Calculated properties

a-InGaZnO4 (cooling rate 3 K/ps), O atom (bonded to 2 In and 2 Zn at 1.97 to 2.19 Å), defect-free quenched configuration #7; HSE06 on r2SCAN geometries (remark: such values missed their lab check; a learned potential made the glass); quadrupole coupling C_Q of ¹⁷O: 2.87 MHz